DFT results

ZrN (No. 225), suspended (100)-oriented film, 2.98 nm in thickness,, 13-atomic-layer-thick film / DFT-r2SCAN (remark: not checked against measurements) / E − E_bulk per atom at 0 K: 0.078 eV atom⁻¹ / (E − E_bulk)/A at 0 K (A the nominal surface area): 1.54 J/m^2
amorphous In-Ga mixed oxide with a molar In-to-Ga ratio of 1:5, O atom (bonded to 2 In and 1 Ga; 3.85 Å from the defect) at an O vacancy (charge 0; the missing O was bonded to 2 In and 2 Ga; nearest metals Ga at 1.0 Å, Ga at 2.2 Å, In at 2.2 Å, In at 2.8 Å and Ga at 3.2 Å) / DFT-r2SCAN (remark: not checked against measurements; a learned potential made the glass; with the core hole its sign may differ) / initial-state ΔBE(O 1s) vs. the O mean in the defect-free film: -0.16 eV / initial-state chemical shift of the O 1s XPS binding energy from the same atom's defect-free value: -0.08 eV
α-Al2O3, Mn_Al defect, M_tot = 4 μ_B at q = 0, M_tot = 5 μ_B at q = -1 / HISS (remark: the carrier changes its orbital on the way; from an extrapolated curve; such barriers missed their lab check, and real ones can be far lower) / classical activation energy for hole capture at charge -1, from the CC diagram: 0.84 eV
the aqueous oxidation of the Ge-Ge bond of GeH2(OH)-GeH3 (a cluster model of germanium) by H2O2 with HF, 3 further explicit waters, etchant at 1 mol/L, its parts already together, multistep oxidation / ωB97M-V/SMD//B3LYP-D4 (remark: this method missed its lab check; no saddle was found, so a constrained structure stands in for it) / G_rel of the Ge–O bond-forming, H-transfer transition state TS1 (25 °C, zero at separated reactants): 62.4 kJ mol⁻¹